Task: estimate the RPBE//rev-vdW-DF2 result for C2H4 on the Si-terminated PtSi(011) surface (axes b < a < c) (remark: the same calculation in rev-vdW-DF2 missed its lab check).
Answer: adsorption energy (negative if bound) -1.32 eV and formation energy (against CH4(g) and H2(g)) 1.11 eV

Task: estimate the rev-vdW-DF2 result for CH3F adsorbed on bare CoSi2(111), ending in a Si-Co-Si trilayer (coverage 0.91 per nm², intact) (remark: not checked against measurements).
Answer: adsorption energy (negative if bound) -0.18 eV

Q: What does vdW-DF2 give for SiF4/Mo(110), clean surface (coverage 0.89 per nm², intact) (remark: the same calculation in r2SCAN+rVV10 missed its lab check; at best metastable, as a reacted form is lower in r2SCAN+rVV10)?
A: The adsorption energy (negative if bound) is 0.04 eV.

Q: What does r²SCAN+rVV10//rev-vdW-DF2 give for adsorbed SiBrCl3 on Si–Ti-terminated C54-TiSi2(131) (lattice constants ordered a < b < c) (remark: the same calculation in rev-vdW-DF2 missed its lab check)?
A: The adsorption energy (negative if bound) is -0.92 eV and the formation energy (against HCl(g), SiH4(g), HBr(g) and H2(g)) is -4.18 eV.